Simulation summary

compound	symmetry	case	theory	remark	result
amorphous In-Ga-Zn-O (In:Ga:Zn = 10:1:1)	-	O atom (bonded to 2 In and 1 Ga; 3.24 Å from the defect) at an O vacancy (charge +2; the missing O was bonded to 2 In and 1 Zn; nearest metals Zn at 1.9 Å, In at 2.2 Å, In at 2.3 Å, In at 3.2 Å and In at 3.5 Å)	r2SCAN meta-GGA	such values missed their lab check; a learned potential made the glass	¹⁷O quadrupole coupling C_Q (eQV_zz/h) 4.86 MHz; quadrupole asymmetry parameter η 0.89
Cl interstitial in low-density amorphous InGaZnO4 (4.75 g/cm³)	-	site where it relaxes to chloride at q = -1, with Cl–Zn bonds of 2.31 and 2.41 Å, Fermi level at the CBM, referenced to ½Cl2	r2SCAN meta-GGA	a learned potential made the glass; not checked against measurements; one site in one model	energy required to form the defect in charge state -1 -2.06 eV
initially bare amorphous HfO2, then modified (added HCl: 7.5 per nm²)	-	recoil ejection of HfCl4 from the surface, kick along the outward normal to the group HfCl4 as a whole with ligands that it shared with its neighbours, which has 2 Hf-Cl and 2 Cl-Hf bonds to the surface and whose Hf lies 2.09 Å below the highest atom, 1.19 nm² cell at 0 K, one trajectory after a recoil of 4.046 eV	r²SCAN molecular dynamics	may be off, as the trajectory didn't conserve energy well; a learned potential made the glass	restoring force on HfCl4 at 34.3 fs 2.52 eV/Å; restoring force on HfCl4 at 74.8 fs 1.73 eV/Å; restoring force on HfCl4 at 125.8 fs 1.19 eV/Å; restoring force on HfCl4 at 188.8 fs 0.77 eV/Å; restoring force on HfCl4 at 272.8 fs 0.96 eV/Å; restoring force on HfCl4 at 397.3 fs -0.16 eV/Å
α-quartz SiO2	P3221	F on O's site next to Hf on Si's site, net spin 0 μB at charge +1 and 1 μB at charge 0, in a metastable form at charge +1	HSE06 hybrid DFT	it has rearranged away from the named sites; one charge is never the lowest (negative U); such values missed their lab check	structural relaxation energy of the q = +1 state from the atomic positions of the q = 0 state 3.75 eV
ZB gallium(III) arsenide	-	copper replacing gallium next to sulfur replacing arsenic (Cu_Ga–S_As), charge -1, atom: As with 1 Cu at 2.37 Å and 3 Ga at 2.42 to 2.43 Å, 2.4 Å from the defect	r²SCAN ΔSCF	such values missed their lab check; one k-point can split like atoms by about 0.3 eV	E_B(As 3d) − E_B(As 3d, perfect crystal) -0.69 eV; initial-state contribution to the As 3d core-level shift relative to the perfect crystal -0.70 eV; final-state contribution to the As 3d core-level shift relative to the perfect crystal 0.01 eV
MoO2Br2 on Mo(321) with 12.6 preadsorbed NH per nm²	-	simulation cell of 1.11 nm² in the surface plane	r²SCAN+rVV10//rev-vdW-DF2	the same calculation in rev-vdW-DF2 missed its lab check on clean surfaces; it may split as it lands; a ligand has nearly left the adsorbed molecule; an adsorbed state may be short-lived	ΔΔE_ads vs. clean surface (positive = weaker binding) 3.00 eV
diamond cubic Si	Fd-3m	Sn on Si's site next to interstitial F, net spin 1 μB at charge 0 and 0 μB at charge -1, in a metastable form at charge 0	HSE06 + one-dimensional multiphonon theory	one charge is never the lowest (negative U); other routes probably dominate; such values missed their lab check badly, and real capture can be far faster	σ_n (direct multiphonon, 300 K, q = 0) 2.4e-22 cm²; σ_n (direct multiphonon, 150 K, q = 0) 2.4e-24 cm²; σ_n (direct multiphonon, 450 K, q = 0) 6e-21 cm²; electron capture coefficient C_n at 300 K by direct multiphonon capture, initial charge state 0 5.1e-15 cm³/s; E_a of the electron capture cross section around 300 K, defect initially in charge state 0 0.20 eV
hexagonal 2H-MoTe2 (P63/mmc) with Mo sites 3.12% occupied by V (4.1×10²⁰ dopants/cm³)	-	bulk layered structure, periodically repeated neutral impurities, r2SCAN+rVV10 lattice of the pure host, spin-orbit coupling not included	LAK on r²SCAN+rVV10 geometries	the same calculation in HSE06 missed its lab check	computed ΔE_g (undoped host, same hole density, jellium background) 0.000 eV
gas-phase dissociative electron attachment e⁻ + OsCp2 → OsCp + Cp⁻	-	-	CCSD(T)//ωB97X-D3(BJ)	not checked against measurements; a structure keeps a stray imaginary mode	0 K thermochemical threshold energy 4.86 eV
rhombohedral lanthanum aluminum oxide	-	nickel replacing aluminum (Ni_Al), global-minimum configuration found for each charge state	HSE06 hybrid DFT	rough, as the host's stress is far from linear; the supercell may bias an open shell's anisotropy; not checked against measurements	lowest eigenvalue of the elastic dipole tensor in charge state 0 (positive for lattice expansion) 0.6 eV; second-largest principal component of the elastic dipole tensor for charge state 0 (positive if the defect expands the lattice) 2.2 eV; maximum eigenvalue of the elastic dipole tensor P_ij for q = 0 (positive = expansive) 5.5 eV
bond-breaking step IrF6* → IrF5* + fluorine adatom on iridium (211) with a preadsorbed CO density of 7.3 nm⁻²	-	simulation cell of 1.09 nm² in the surface plane	optB88-vdW//rev-vdW-DF2	the same calculation in rev-vdW-DF2 missed its lab check on clean surfaces' barriers; the layer has a lower arrangement that the search missed; the barrier may be too high, as the path starts above the reactants' lowest state; the layer rearranges into a higher form than its reference, and a lower one may exist; it binds differently on the clean surface	transition-state destabilization relative to the clean surface, both energies referenced to the gas (positive = less stable) 0.93 eV
interfacial Ru replacing Ni in the CSL-matched interface of bcc Ta(110) with NiAl(110)	-	interfacial solute density of one atom per 0.70 nm², 2:3 surface cells in coincidence at 0°, tantalum layer strained by 0.1% and 0.1%	RPBE	not checked against measurements; an idealized interface, with no sites tried inside the Ta	energy change on moving the solute from a substitutional site in bulk NiAl to the most stable segregation site -0.15 eV
third transition state in the aqueous cleavage of the Si-N bond of Si(NHSiH3)2(NH2)-NHSiH3 (a cluster model of silicon nitride) by F⁻ with NH4⁺	-	3 further explicit waters, etchant at 1 mol/L, its parts already together, associative path; at this point: H transfer	B3LYP-D4/C-PCM	-	r(Si–N_leaving) 1.918 Å; absolute value of the imaginary frequency 1118 1/cm
zinc blende indium(III) phosphide	F-43m	carbon replacing phosphorus next to interstitial hydrogen (C_P–H_i), charge 0, atom: In with 1 C at 2.22 Å and 3 P at 2.58 to 2.60 Å, 2.2 Å from the defect	r2SCAN meta-GGA	-	QTAIM atomic charge of In in the ground state 0.90 e; defect-induced change in the Bader charge on indium 0.08 e
wurtzite zinc(II) oxide	-	iridium replacing zinc (Ir_Zn), charge +1, spin 1, about Cs symmetry, nucleus: Zn with 4 O at 1.96 to 1.97 Å, 3.43 Å from the atom with the most spin, mean of 2 alike	HSE06 hybrid DFT	the isotropic part lacks core polarization	⁶⁷Zn Fermi contact parameter a 2.31 MHz; ⁶⁷Zn dipolar hyperfine coupling T (A∥ = a_iso + 2T) 0.39 MHz
zinc blende cadmium(II) sulfide	F-43m	interstitial silver (Ag_i), atoms exchanged with reservoirs of the pure elements	rev-vdW-DF2 with HSE06 band edges	a lower state may be missing; not checked against measurements	formation energy with the Fermi level at midgap 0.79 eV; q minimizing the formation energy E_f(q) at E_F = E_g/2 above the VBM 1 e